Calculated properties

bare GaAs(110), C atom (in C4H10Ga; bonded to 3 H and C; one of 2 alike) of reacted GaEt3 (split into C4H10Ga (on As) and C2H5 (on Ga)), coverage 0.74 per nm² / HSE06 ΔSCF on r²SCAN+rVV10 geometries (remark: not checked against measurements; other products may be lower) / carbon 1s core-electron binding energy shift (ΔCEBE) relative to the C site bonded to 3 H and one C in gaseous Ga(C2H5)3: -0.88 eV
bare Ru(0001), C atom (bonded to 3 H and B, and to Ru of the surface; one of 3 alike) of intact adsorbed BMe3, coverage 0.99 per nm² / PBEsol ΔSCF on r²SCAN+rVV10 geometries (remark: not checked against measurements) / core-level C 1s binding-energy shift (relative to C bonded to 3 H and B in gaseous BMe3, after adding the adsorbate-free surface's work function): -1.07 eV
pristine GaN (10-10) facet, C atom (in C2H6N; bonded to 3 H and N; one of 2 alike) of the adsorbed product of the step Hf(NMe2)4 → Hf(NMe2)3* + NMe2*, adsorbate coverage of 1.01 per nm² / PBEsol ΔSCF on r²SCAN+rVV10 geometries (remark: not checked against measurements; the product may have lower forms) / core-level shift of C 1s, referenced to C bonded to 3 H and N in isolated Hf(NMe2)4, mean of 8 such atoms: -0.56 eV
bare Al(111), C atom (in C11H10Co2O5; bonded to 3 H and C; one of 3 alike) of the adsorbed product of the step CCTBA → CO* + C11H10Co2O5* (CCTBA dissociates at its Co-C bond), coverage 0.91 per nm² / RPBE ΔSCF on r²SCAN+rVV10 geometries (remark: not checked against measurements; the product may have lower forms) / core-level C 1s binding-energy shift (relative to C bonded to 3 H and C in gaseous CCTBA, after adding the adsorbate-free surface's work function): -1.77 eV